1. monoclinic Pt2Pd2GeSi3 [Pm], under 20 GPa: optB88-vdW calculated band-gap energy 0.00 eV
2. In2SbAsSe3Te3, sheet: GGA-PBEsol conduction band minimum below the vacuum level 4.99 eV
3. hexagonal Na6CTe [P-6m2]: GGA-PBEsol atomic volume 24.9 Å3/atom
4. orthorhombic SnGeO2 [Imma]: SCAN (remark: doubtful: it includes the strain energy of another functional's geometry) relative energy vs. P4/nmm ordering -12.96 meV per atom